Simulation summary

According to optB88-vdW//rev-vdW-DF2, the reaction Rh(hfac)(CO)2* + O* → Rh(CF3C(O)CC(CF3)O)(CO)2* + OH* on Rh(111) (hfac: hexafluoroacetylacetonate) (remark: the same calculation in rev-vdW-DF2 missed its lab check) has an activation energy E$_{a}$ (reference: reactants adsorbed separately) of 1.89 eV.
At the RPBE//rev-vdW-DF2 level, the conversion of adsorbed CH$_{3}$C(O)$_{2}$CHC(CH)O and adsorbed oxygen into adsorbed CH$_{3}$C(O)$_{2}$CHC(C)O and adsorbed OH on Ru(10$\bar{1}$1) shows an activation energy E$_{a}$ (reference: reactants adsorbed separately) of 1.68 eV.
At the optB88-vdW//rev-vdW-DF2 level, the reaction Cu(cod)* + O* → Cu* + cyclo[CH(O)CH2CH2CHCHCH2CH2CH]* on Cu(111) (cod: 1,5-cyclooctadiene) (remark: the same calculation in rev-vdW-DF2 missed its lab check; the saddle is only one stage's, and another may be higher; the barrier may be too low, as DFT didn't follow the whole path; DFT didn't follow the whole path) shows an activation energy E$_{a}$ (reference: reactants adsorbed separately) of 1.25 eV.
According to rev-vdW-DF2, the conversion of adsorbed CH$_{3}$C(CH$_{2}$)CH$_{3}$ and adsorbed oxygen into adsorbed CH$_{3}$C(CH$_{2}$)CH$_{2}$ and adsorbed OH on Mo(110) (remark: this method missed its lab check) has an activation energy E$_{a}$ (reference: reactants adsorbed separately) of 1.24 eV.
At the optB88-vdW//rev-vdW-DF2 level, the conversion of adsorbed CH$_{3}$C(O)CHCHCHCH and adsorbed oxygen into adsorbed CH$_{2}$C(O)CHCHCHCH and adsorbed OH on Ir(211) (remark: the same calculation in rev-vdW-DF2 missed its lab check; the barrier may be too low, as DFT didn't follow the whole path) shows an activation energy E$_{a}$ (reference: reactants adsorbed separately) of 1.15 eV.
According to RPBE//rev-vdW-DF2, the reaction MoO(OH)Cl2* + H* → MoOCl2* + H2O* on Si-terminated hexagonal MoSi2(10-11) has an activation energy E$_{a}$ (reference: reactants adsorbed separately) of 1.61 eV.